compound; system; functional; remark; result
SiO2(101) (α-cristobalite, 4.9 single silanols/nm²); "band of the skeletal bend at Zr bonded to three Cl and two O (mixed with the torsion of OH bonded to Si; Hf-O stretch of OH bonded to Hf and Zr; one mode per cell) at the reacting site after the step Hf-O-H* + ZrCl4 → Hf-O-ZrCl3* + HCl (earlier: HfCl4 binds at O-H and loses Cl as HCl, then H2O replaces the grafted group's Cl with OH, releasing HCl (three times)), 1.6 nm² cell"; r2SCAN+rVV10; "not checked against measurements; the product may have lower forms"; infrared intensity I⊥ (per cell, field perpendicular to the surface plane) 1.5 km/mol
clean Si(111)-2×2 with adatoms; band of the antisymmetric deformation of BH3 bonded to Si (2 modes per cell) at the reacting site after the step B2H6(g) → BH3* + BH3(g) (at an adatom and the nearest rest atom (bare Si and bare Si)), 1.5 nm² cell; rev-vdW-DF2; "not checked against measurements; the product may have lower forms"; infrared intensity I⊥ (per cell, field perpendicular to the surface plane) 0.0 km/mol
β-Si3N4(0001) surface terminated with 6.0 NH2 and 6.0 NH per nm²; band of the antisymmetric N-H stretch of weakly hydrogen-bonded NH2 bonded to Si (5 modes per cell) at the reacting site before the step Mo(CO)6 → Mo(CO)5* + CO, 1.5 nm² cell; rev-vdW-DF2; not checked against measurements; infrared intensity I⊥ (per cell, field perpendicular to the surface plane) 18 km/mol
4H-SiC(0001) slab with one H adsorbed on every first-layer Si atom; "band of the rock of CH3 bonded to Si (the highest in wavenumber of 3 such; 3 modes per cell) at the reacting site after the step Si-H* + SiMe3(NMe2) → Si-SiMe3* + HNMe2, 1.0 nm² cell"; DFT-PBEsol; "not checked against measurements; the product may have lower forms; rough, from few k-points"; IR band intensity per simulation cell (sum over both field directions parallel to the surface) 200 km/mol
dimerized Ge(100)-(2×1) slab with one Ge–OH and one Ge–H bond per dimer (all Ge–OH on the same side of the row); band of the Ge-O stretch of OH bonded to Ge (2 modes per cell) at the reacting site before the step O-H* + HfCl4 → O-HfCl3* + HCl, 1.3 nm² cell; DFT-PBEsol; "not checked against measurements; rough, from few k-points"; IR band intensity per simulation cell (sum over both field directions parallel to the surface) 77 km/mol
(10-10) face of AlN whose topmost Al atoms each carry one NH2 and whose topmost N atoms each carry one H; band of the symmetric N-H stretch of weakly hydrogen-bonded NH2 bonded to Al (one mode per cell) at the reacting site after the step N-H* + Hf(NMe2)4 → N-Hf(NMe2)3* + HNMe2, 0.9 nm² cell; rev-vdW-DF2; "not checked against measurements; the product may have lower forms"; infrared intensity I⊥ (per cell, field perpendicular to the surface plane) 4.5 km/mol
hydroxylated monoclinic HfO2(-111), with 2.3 terminal OH and 2.3 bridging OH per nm²; "band of the skeletal bend at Si bonded to two C, N and O (mixed with the Hf-O stretch of O bonded to Hf and Si; the higher in wavenumber of 2 such; one mode per cell) at the reacting site after the step O-H* + SiMe2(NMe2)2 → O-SiMe2(NMe2)* + HNMe2, 1.3 nm² cell"; DFT-PBEsol; "not checked against measurements; the product may have lower forms; less sure, as it couples to atoms that were held; rough, from few k-points"; IR band intensity per simulation cell (sum over both field directions parallel to the surface) 11 km/mol
hydroxylated α-Al2O3(0001) (15.3 bridging OH/nm²); band of the Hf-O stretch of O bonded to C and Hf (one mode per cell) at the reacting site after the step O-H* + Hf(MeCp)2Me(OMe) → O-Hf(MeCp)2(OMe)* + CH4, 1.4 nm² cell; r2SCAN+rVV10; "not checked against measurements; the product may have lower forms; less sure, as it couples to atoms that were held"; infrared intensity I⊥ (per cell, field perpendicular to the surface plane) 0.0 km/mol